Formula  Space group  Method  Calculated band gap [eV]
AgCd<sub>2</sub>InSe<sub>4</sub>  Pc  hybrid DFT (HSE06)  1.2